Computed values

Sc6Ni2Si [Immm] was studied in PBEsol, where its formation energy equals -0.45 eV per atom.